First-principles data

- clean (110) facet of W, reaction MoOCl4 → MoOCl3* + Cl* at a full inhibitor layer of butylphosphonic acid (bound by BuPO3H2 → PC4H10O3* + ½ H2; 5.4 per nm²), less one molecule per cell,, 1.48 nm² slab cell, gas phase at 10 Pa: transition-state theory on optB88-vdW//r²SCAN+rVV10 (remark: not checked against measurements; each molecule is taken to wait as the bound ion; the adsorbed precursor is ionized, so this holds only at about one per cell; the inhibitors move aside, over an unknown barrier; the reference layer relaxed to a lower form; with estimated vibrations) activation energy for reaction out of the adsorbed state from the Arrhenius equation at 400 °C 1.28 eV, log10 of the rate constant from the adsorbed state in s⁻¹ at 400 °C 2.3, lg(rf / s⁻¹) per site, reverse reaction excluded, T = 400 °C 2.3
- amorphous SiO2 with 4.1 OH/nm², reaction O-H* + SiH2(NEt2)2 → O-SiH2(NEt2)* + HNEt2 (SiH2(NEt2)2 = bis(diethylamino)silane) at a full inhibitor layer of (dimethylamino)trimethylsilane (bound by SiMe3(NMe2) + H* → SiC3H9* + C2H7N; 2.8 per nm²), less one molecule per cell,, 1.45 nm² slab cell, gas phase at 10 Pa: transition-state theory on HSE06-D3(BJ)//r²SCAN+rVV10 (remark: not checked against measurements; one patch of a glass that a learned potential made; the slab has a lower form; with estimated vibrations) activation energy for reaction out of the adsorbed state from the Arrhenius equation at 250 °C 0.57 eV, log10 of the rate constant from the adsorbed state in s⁻¹ at 250 °C 5.7, log10 kr (reverse reaction, kr in s⁻¹) at 250 °C 2.3, base-10 logarithm of the reactive sticking coefficient, 250 °C -7.1
- amorphous Al2O3 with 7.2 OH per nm², reaction O-H* + MoCl5 → O-MoCl4* + HCl at a full inhibitor layer of butylsilane (bound by SiH3(nBu) + H* → SiC4H11* + H2; 2.7 per nm²), less one molecule per cell,, 1.11 nm² cell, gas at 10 Pa: transition-state theory on HSE06-D3(BJ)//r²SCAN+rVV10 (remark: not checked against measurements; one patch of a glass that a learned potential made; the slab has a lower form; with estimated vibrations) activation energy for reaction out of the adsorbed state from the Arrhenius equation at 400 °C 0.98 eV, log10 of the rate constant from the adsorbed state in s⁻¹ at 400 °C 5.9, log10 kr (reverse reaction, kr in s⁻¹) at 400 °C 10.8, base-10 logarithm of the reactive sticking coefficient, 400 °C -2.0
- clean (0001) facet of Ru, reaction Ru(dmbd)(CO)3 → C9H9O3Ru* + H* (by C-H scission; Ru(dmbd)(CO)3 = tricarbonyl(2,3-dimethylbutadiene)ruthenium) at a full inhibitor layer of (dimethylamino)trimethylsilane (bound by SiMe3(NMe2) → SiC5H14N* + ½ H2; 1.9 per nm²), 1.57 nm² slab cell, gas phase at 10 Pa: transition-state theory on rev-vdW-DF2//r²SCAN+rVV10 (remark: not checked against measurements; the inhibitors move aside, over an unknown barrier; with estimated vibrations) activation energy for reaction out of the adsorbed state from the Arrhenius equation at 250 °C 1.26 eV, log10 of the rate constant from the adsorbed state in s⁻¹ at 250 °C -0.4, log10 kr (reverse reaction, kr in s⁻¹) at 250 °C 5.5, base-10 logarithm of the reactive sticking coefficient, 250 °C -15.6
- a-Si3N4 surface bearing 4.3 NH2 groups and 4.3 NH groups per nm², reaction N-H* + Hf(NMe2)4 → N-Hf(NMe2)3* + HNMe2 (Hf(NMe2)4 = tetrakis(dimethylamido)hafnium) at a full inhibitor layer of hexafluoroacetylacetone (enol) (bound by Hhfac + NH2* → C5HO2F6* + NH3; 1.7 per nm²), less one molecule per cell,, 1.16 nm² slab cell, gas phase at 10 Pa: transition-state theory on HSE06-D3(BJ)//r²SCAN+rVV10 (remark: not checked against measurements; its edge-sharing tetrahedra may be unusually reactive; one patch of a glass that a learned potential made; the slab has a lower form; with estimated vibrations) activation energy for reaction out of the adsorbed state from the Arrhenius equation at 250 °C 0.44 eV, log10 of the rate constant from the adsorbed state in s⁻¹ at 250 °C 6.5, log10 kr (reverse reaction, kr in s⁻¹) at 250 °C 7.6, base-10 logarithm of the reactive sticking coefficient, 250 °C -3.5
- amorphous HfO2 with 6.7 OH/nm², reaction OH* + Hacac → acac* + H2O (Hacac = acetylacetone (enol)), 1.19 nm² slab cell, gas phase at 10 Pa: transition-state theory on optB88-vdW//r²SCAN+rVV10 (remark: r2SCAN+rVV10 missed its lab check on sticking probabilities; one patch of a glass that a learned potential made) activation energy for reaction out of the adsorbed state from the Arrhenius equation at 250 °C 0.41 eV, log10 of the rate constant from the adsorbed state in s⁻¹ at 250 °C 8.9, log10 kr (reverse reaction, kr in s⁻¹) at 250 °C 10.6, base-10 logarithm of the reactive sticking coefficient, 250 °C 0.0
- wurtzite-phase ZnO(0001) hydroxylated to a coverage of 5.6 bridge-bonded OH per nm², reaction SiMe3(NMe2) → SiMe3* + NMe2* (SiMe3(NMe2) = (dimethylamino)trimethylsilane), 1.08 nm² slab cell, gas phase at 10 Pa: transition-state theory on HSE06-D3(BJ)//r²SCAN+rVV10 (remark: r2SCAN+rVV10 missed its lab check on sticking probabilities; includes a rearrangement of the surface; the polar slab has an unscreened field; the saddle may be that of another motion) activation energy for reaction out of the adsorbed state from the Arrhenius equation at 250 °C 0.51 eV, log10 of the rate constant from the adsorbed state in s⁻¹ at 250 °C 6.7, lg(rf / s⁻¹) per site, reverse reaction excluded, T = 250 °C -0.1
- amorphous TiO2 with 4.1 OH/nm², reaction O-H* + RuCpEt(CO)2 → O-Ru(C5H5)(CO)2* + C2H6 (RuCpEt(CO)2 = dicarbonyl(cyclopentadienyl)(ethyl)ruthenium), 1.46 nm² slab cell, gas phase at 10 Pa: transition-state theory on ωB97M-V//r²SCAN+rVV10 (remark: r2SCAN+rVV10 missed its lab check on sticking probabilities; one patch of a glass that a learned potential made) activation energy for reaction out of the adsorbed state from the Arrhenius equation at 250 °C 1.03 eV, log10 of the rate constant from the adsorbed state in s⁻¹ at 250 °C 2.7, log10 kr (reverse reaction, kr in s⁻¹) at 250 °C -3.4, base-10 logarithm of the reactive sticking coefficient, 250 °C -6.4
- m-ZrO2(-111) hydroxylated with 4.5 bridging OH nm⁻², reaction O-H* + MoO2Cl2 → O-MoO2Cl* + HCl at a full inhibitor layer of bis(dimethylamino)dimethylsilane (bound by SiMe2(NMe2)2 + H* → SiC4H12N* + C2H7N; 2.3 per nm²), 1.33 nm² slab cell, gas phase at 10 Pa: transition-state theory on r²SCAN+rVV10 (remark: not checked against measurements; an unconfirmed saddle; the reference layer relaxed to a lower form; with estimated vibrations) activation energy for reaction out of the adsorbed state from the Arrhenius equation at 400 °C 1.74 eV, log10 of the attempt frequency for reaction from the adsorbed state in s⁻¹ at 400 °C 11.0, log10 of the rate constant from the adsorbed state in s⁻¹ at 400 °C -2.1, base-10 logarithm of the reactive sticking coefficient, 400 °C -16.9
- bare TiN(100), reaction [C4H9S]* + ZrCl4 → Cl* + [C4H9S]ZrCl3 at a full inhibitor layer of butanethiol (bound by BuSH → C4H9S* + ½ H2; 5.6 per nm²), 1.78 nm² cell, gas at 10 Pa: transition-state theory on optB88-vdW//r²SCAN+rVV10 (remark: not checked against measurements; from a constrained structure, not a true saddle; the reference layer relaxed to a lower form; the top may be a constrained point on the way into the layer; with estimated vibrations) activation energy for reaction out of the adsorbed state from the Arrhenius equation at 250 °C 2.86 eV, log10 of the rate constant from the adsorbed state in s⁻¹ at 250 °C -15.4, base-10 logarithm of the reactive sticking coefficient, 250 °C -28.5
- bare Cu(111), reaction HfCl4 → HfCl3* + Cl* at a full inhibitor layer of pyridine (bound by pyridine → C5H4N* + ½ H2; 4.7 per nm²), less one molecule per cell,, 1.48 nm² cell, gas at 10 Pa: transition-state theory on rev-vdW-DF2//r²SCAN+rVV10 (remark: not checked against measurements; from a constrained structure, not a true saddle; the inhibitors move aside, over an unknown barrier; the top may be a constrained point on the way into the layer; with estimated vibrations) activation energy for reaction out of the adsorbed state from the Arrhenius equation at 250 °C 0.21 eV, log10 of the rate constant from the adsorbed state in s⁻¹ at 250 °C 11.5, lg(rf / s⁻¹) per site, reverse reaction excluded, T = 250 °C 2.5
- bare C54-phase TiSi2(001), reaction Hf(NMe2)4 → C8H23HfN4* + H* (by C-H scission; Hf(NMe2)4 = tetrakis(dimethylamido)hafnium) at a full inhibitor layer of butanethiol (bound by BuSH → C4H9S* + H*; 5.1 per nm²), 1.57 nm² slab cell, gas phase at 10 Pa: transition-state theory on r²SCAN+rVV10 (remark: not checked against measurements; a higher saddle may lie on the way; an unconfirmed saddle; the slab has a lower form; with estimated vibrations) activation energy for reaction out of the adsorbed state from the Arrhenius equation at 250 °C 3.27 eV, log10 of the attempt frequency for reaction from the adsorbed state in s⁻¹ at 250 °C 8.1, log10 of the rate constant from the adsorbed state in s⁻¹ at 250 °C -23.4, base-10 logarithm of the reactive sticking coefficient, 250 °C -38.0
- clean (110) facet of Mo, reaction [C5H13O2Si]* + Mo(CO)6 → [C5H13O2Si]Mo(CO)5* + CO at a full inhibitor layer of trimethoxy(propyl)silane (bound by Si(nPr)(OMe)3 → SiC5H13O2* + CH2O* + ½ H2; 2.0 per nm²), 1.54 nm² slab cell, gas phase at 10 Pa: transition-state theory on r²SCAN+rVV10 (remark: not checked against measurements; from a constrained structure, not a true saddle; the top may be a constrained point on the way into the layer; with estimated vibrations) activation energy for reaction out of the adsorbed state from the Arrhenius equation at 250 °C 0.70 eV, log10 of the attempt frequency for reaction from the adsorbed state in s⁻¹ at 250 °C 10.8, log10 of the rate constant from the adsorbed state in s⁻¹ at 250 °C 4.0, log10 kr (reverse reaction, kr in s⁻¹) at 250 °C -0.2, base-10 logarithm of the reactive sticking coefficient, 250 °C -8.3